crystal  space group  system  method  remark  result  measured
ordered WS0.5Se1.5  -  ultrathin sheet, uniaxial strain of +2% in the sheet plane, transverse to the shortest primitive vector  PBEsol  doubtful  hole mass (harmonic mean over directions) 0.399 m_e  -
KO3Ta  Pm-3m, No. 221  (001) biaxial strain, ε = -3%  r²SCAN  doubtful  hole mass (harmonic mean over directions) 1.423 m_e  -
ordered Hf0.5Ti0.5S2  P-3m1, No. 164  +1.2% uniaxial deformation along [0001]  PBE+D3(BJ)  doubtful: the gap is so narrow that the bands may be inverted  hole mass (harmonic mean over directions) 0.552 m_e  -
AlLiO2  R-3m, No. 166  -  PBE  doubtful  hole mass (harmonic mean over directions) 1.287 m_e  -
ordered Sn0.5Si0.5C  P6_3mc, No. 186  -  PBEsol  -  hole mass (harmonic mean over directions) 0.507 m_e  -
WMoSe4  P-3m1  -  LDA  -  hole mass (harmonic mean over directions) 1.009 m_e  -
alpha-quartz O2Si  -  +1% biaxial strain in (0001), no Poisson relaxation  LAK  doubtful  hole mass (harmonic mean over directions) 3.266 m_e  -
ClLiO2Se2  Imm2, No. 44  -  PBEsol+D3  -  hole mass (harmonic mean over directions) 0.984 m_e  -
ordered Sr2AsCl0.2Br0.8  R-3m, No. 166  -  PBEsol  -  hole mass (harmonic mean over directions) 0.539 m_e  -
HfO6PbSr2  Fm-3m, No. 225  -  LDA  doubtful  hole mass (harmonic mean over directions) 1.182 m_e  -
ordered In0.75Ga0.25AlO3  R3, No. 146  20 GPa  PBEsol  doubtful  hole mass (harmonic mean over directions) 2.851 m_e  -
TlI  Fm-3m  -  PBE  -  hole mass (harmonic mean over directions) 0.423 m_e  -
Na2O3Te  Pma2, No. 28  +0.75% uniaxial deformation along [100]  PBEsol  -  hole mass (harmonic mean over directions) 1.789 m_e; energy relative to the unstrained cell 0.255 meV/atom; uniaxial stress, positive in tension 0.644 GPa  -
AsRbSZn2  I-4m2, No. 119  -  PBE+D3(BJ)+U  -  hole mass (harmonic mean over directions) 0.177 m_e  -
dwornikite (H2NiO5S)  -  -  PBE  doubtful  hole mass (harmonic mean over directions) 4.517 m_e  -
ordered ZrSnS3.5Se0.5  P3m1, No. 156  -  r2SCAN+D3(BJ)  -  hole mass (harmonic mean over directions) 0.338 m_e  -
KLiN2Sn  P-4m2, No. 115  -  r²SCAN  -  hole mass (harmonic mean over directions) 1.777 m_e  -
BiCs4I12Nb  R-3m, No. 166  -  PBE  doubtful  hole mass (harmonic mean over directions) 1.335 m_e  -
ThO2  Fm-3m  -  r²SCAN  -  hole mass (harmonic mean over directions) 1.234 m_e  -
wurtzite-derived N2SiZn  -  -  rSCAN  -  hole mass (harmonic mean over directions) 1.211 m_e  -
ordered Ga0.75Al0.25N  R-3m, No. 166  +1.5% biaxial strain in (0001), no Poisson relaxation  PBE  -  hole mass (harmonic mean over directions) 0.724 m_e; energy relative to the unstrained cell 6.755 meV/atom; mean in-plane stress, positive in tension 8.246 GPa  -
ordered WSe0.25S1.75  Cm, No. 8  -3% biaxial strain in (100), no Poisson relaxation  r2SCAN+D3(BJ)  -  hole mass (harmonic mean over directions) 0.779 m_e; energy relative to the unstrained cell 34.73 meV/atom; mean in-plane stress, positive in tension -10.55 GPa  -
ordered GeS0.25Te0.75  Pm, No. 6  +1% uniaxial deformation along [001]  rev-vdW-DF2  doubtful: the gap is so narrow that the bands may be inverted  hole mass (harmonic mean over directions) 0.111 m_e  -
O2PbZn  P4mm, No. 99  [110] axis strained by +2.4%, remaining dimensions unchanged  LDA  doubtful  hole mass (harmonic mean over directions) 0.837 m_e  -
Al2BiLaO6  R32, No. 155  -  PBE  -  hole mass (harmonic mean over directions) 1.867 m_e  -
trigonal Se  -  -1.5% uniaxial deformation along [11-20]  rev-vdW-DF2  doubtful: it relaxed to a cell whose proportions differ from the given one's by over 8%  hole mass (harmonic mean over directions) 0.247 m_e; energy relative to the unstrained cell 0.461 meV/atom; uniaxial stress, positive in tension -0.342 GPa  unstrained Se (trigonal, P3121): hole mass = 1.4 m_e (density-of-states)
Mo4Se7S  -  sheet  GFN1-xTB (tight binding)  doubtful  hole mass (harmonic mean over directions) 2.061 m_e  -
ordered Si2.5Ge0.5N4  Cc, No. 9  (001) biaxial strain, ε = +1%  r²SCAN  doubtful  hole mass (harmonic mean over directions) 1.353 m_e  -
GaPSe4  I-4  -1.2% biaxial strain in the (001) plane  revPBE+D3(BJ)  doubtful: it relaxed to a cell whose proportions differ from the given one's by over 8%  hole mass (harmonic mean over directions) 0.541 m_e; energy relative to the unstrained cell 0.972 meV/atom; mean in-plane stress, positive in tension -0.307 GPa  -
ordered Cd0.2Hg0.2Zn0.6Te  Cm, No. 8  [001] axis strained by +3%, remaining dimensions unchanged  PBEsol  -  hole mass (harmonic mean over directions) 0.101 m_e; energy relative to the unstrained cell 4.907 meV/atom; uniaxial stress, positive in tension 1.821 GPa  -
ordered Mg0.2Cd0.8Se0.6Te0.4  R3m, No. 160  -  PW91  -  hole mass (harmonic mean over directions) 0.211 m_e  -
ordered Ge0.5Si0.5P  P3m1, No. 156  2 GPa  GLLB-SC  -  hole mass (harmonic mean over directions) 0.411 m_e  -